Computed values

the aqueous cleavage of the Al-O bond of Al(OH)2(H2O)-OSi(OH)3 (a cluster model of a silicate of Al) by water, 3 further explicit waters, in pure water, hydrolysis
functional: ωB97M-V/C-PCM//B3LYP-D4
remark: this method missed its lab check; includes the metal's uptake of water; the metal may hold too few waters; forms with a further bridge, which can be much lower, were left out
Gibbs free energy of the reactant complex relative to the separated reactants at 25 °C: -16.8 kJ/mol
ΔG(separated reactants → TS) at 25 °C for Al–O rupture: 24.0 kJ/mol
relative Gibbs energy of the post-reaction complex (25 °C, separated reactants as zero): 9.8 kJ/mol

freestanding ZrO₂ membrane with (100) faces and 6 cation layers, derived from the polar oIII polymorph (Pca2_1), polar c axis, 1×2 surface cell (51 Å²), unpassivated, 2 Gd_Zr + 1 V_O per cell, Gd in the subsurface (second) cation layer
functional: PBEsol on r2SCAN+rVV10 geometries
remark: not checked against measurements; the doped film is only metastable
solution energy relative to bixbyite Gd₂O₃ and monoclinic ZrO₂: 0.414 eV per Gd
change in vacuum-level offset upon doping (face nearer the dopants minus far face): -0.37 eV

ZnO, vacancy–S defect pair (V_O–S_O), charge 0, atom: O with 4 Zn at 1.96 to 1.97 Å, 3.3 Å from the defect
functional: r2SCAN ΔSCF
remark: such values missed their lab check
O 1s core-level shift (CLS) referenced to the ideal bulk crystal: -0.05 eV
initial-state O 1s binding-energy shift with respect to the pristine crystal: -0.06 eV
screening contribution to the O 1s binding-energy shift with respect to the pristine crystal: 0.01 eV

amorphous In-Ga-Zn oxide (In:Ga:Zn = 10:1:1), O atom (of a hydroxyl; neighbours In at 2.19 Å (which has 6 O), In at 2.19 Å (7 O), In at 2.40 Å (6 O); H at 0.971 Å; 0.97 Å from the defect) at interstitial H (charge -1; as a hydroxyl; nearest metals Ga at 2.4 Å, In at 2.4 Å, Zn at 2.6 Å, In at 2.8 Å and In at 3.1 Å)
functional: DFT (r2SCAN)
remark: such values missed their lab check; a learned potential made the glass; metals trap two of the electrons, and in HSE06 such forms are almost never as stable as charge +1; includes a lasting rearrangement of the glass
¹⁷O quadrupolar coupling constant C_Q: -6.35 MHz
EFG asymmetry parameter η: 0.18

gas-phase unimolecular decomposition of the CoO(OH) cation to the CoO cation and neutral OH
functional: ωB97M-V//ωB97X-D3(BJ)
remark: not checked against measurements; a ground state's spin is unsure; spin-contaminated
dissociation energy at 0 K: 2.06 eV

the reaction Al(CH3CH(CH2)CH3)F* → Al(CH3CH(CH2)CH3)* + F* on Al/Ir-terminated IrAl(110)
functional: r2SCAN+rVV10//rev-vdW-DF2
remark: the same calculation in rev-vdW-DF2 missed its lab check
barrier height from the adsorbed reactant to the transition state: 1.01 eV

RuAl (Pm-3m), Hf on Al's site at the antiphase boundary on (112), with a shift of 1/2[11-1], after sliding sideways from the ideal structure
functional: RPBE on r2SCAN geometries
remark: not checked against measurements
E_seg at the site nearest the fault plane, negative for binding: 0.271 eV
E_seg at the most stable site near the fault, negative for binding: 0.086 eV

gas-phase dissociation AlMe3(OMe2)⁺ → AlMe2(OMe2) + CH3⁺
functional: ωB97M-V//ωB97X-D3(BJ)
remark: not checked against measurements
dissociation energy at 0 K: 5.72 eV

polar o-phase (Pca21) Hf₀.₅Zr₀.₅O₂ (111) layer between two grounded Mo (111) contacts, 6 cation planes thick, ordered alloy, bcc Mo strained to fit the film, abrupt single-domain model, polarization counted from cubic fluorite, planes counted from the interface that the polarization points away from
functional: r2SCAN+rVV10
remark: not checked against measurements; the electrode is strained by up to 7.2%
average Bader charge of the cations in cation plane 1: 2.52 e
average Bader charge of the cations in cation plane 2: 2.67 e
average Bader charge of the cations in cation plane 3: 2.67 e
average Bader charge of the cations in cation plane 4: 2.67 e
average Bader charge of the cations in cation plane 5: 2.67 e
average Bader charge of the cations in cation plane 6: 2.46 e

gaseous Ga(EtCp)Me, name: (ethylcyclopentadienyl)(methyl)gallium
functional: binary-encounter-Bethe (BEB) theory on Hartree-Fock orbitals with an ωB97M-V threshold
remark: not checked against measurements
total ionisation cross section σ_ion for 8 eV electrons: 0.225 Å²
total ionisation cross section σ_ion for 10 eV electrons: 1.14 Å²
total ionisation cross section σ_ion for 12 eV electrons: 2.27 Å²
total ionisation cross section σ_ion for 15 eV electrons: 4.24 Å²
total ionisation cross section σ_ion for 20 eV electrons: 8.89 Å²
total ionisation cross section σ_ion for 30 eV electrons: 15.7 Å²

clean (110) surface of molybdenum, reaction Al(iBu)3 → C12H26Al* + H* (by C-H scission; Al(iBu)3 = triisobutylaluminium), 1.54 nm² supercell
functional: rev-vdW-DF2//r2SCAN+rVV10
remark: r2SCAN+rVV10 missed its lab check on barriers; a lower path may exist
surface reaction barrier starting from the adsorbed state: 0.46 eV
saddle-point energy relative to the isolated reactants: -2.13 eV

surface reaction cyclo[CCCH₂CHCCCHCH₂](a) → CCHCH₂CCCH₂CHC(a) on the Rh(211) facet
functional: harmonic transition-state theory on rev-vdW-DF2
remark: this method missed its lab check on barriers
base-10 logarithm of the forward reaction rate constant in s⁻¹ at 200 °C: 4.0
base-10 logarithm of the forward reaction rate constant in s⁻¹ at 300 °C: 5.6
base-10 logarithm of the forward reaction rate constant in s⁻¹ at 400 °C: 6.8
base-10 logarithm of the reverse reaction rate constant in s⁻¹ at 300 °C: 1.3

cubic BP, Ge-on-B substitution (Ge_B), chemical potentials referenced to the elemental phases
functional: r2SCAN with HSE06 band edges
remark: not checked against measurements
midgap formation energy: 2.73 eV
thermodynamically stable charge state at EF = E_VBM + Eg/2: 1 e

the reaction MoBr4(g) + 2 Si2H6(g) → MoSi2(s) + 2 SiBr2(g) + 6 H2(g)
functional: RPBE//rev-vdW-DF2
remark: this method missed its lab check, putting depositions too far uphill
ΔE_rxn (electronic): -0.86 eV
Gibbs free energy change at 200 °C for gaseous reactants and products each at 1 bar: -3.71 eV
Gibbs free energy change at 300 °C for gaseous reactants and products each at 1 bar: -4.24 eV
Gibbs free energy change at 400 °C for gaseous reactants and products each at 1 bar: -4.77 eV

In-Ga-Zn oxide (amorphous, 1:3:2 metal atomic ratio), Zn atom (bonded to 4 O at 1.90 to 2.17 Å), quenched structure 3, no defects
functional: LAK on r2SCAN geometries
remark: such values missed their lab check; a learned potential made the glass; the sign means little, as η is near 1
nuclear quadrupole coupling constant C_Q of ⁶⁷Zn: 24.0 MHz

initially bare MgO(100), after replacing 0.7 O per nm² by 2 Cl each, reaction O(surface) + Cl2(g) → 2 Cl(surface) + 1/2 O2(g), 1.41 nm² cell
functional: r2SCAN+rVV10
remark: not checked against measurements
integral reaction energy at this coverage, averaged from zero coverage: -0.32 eV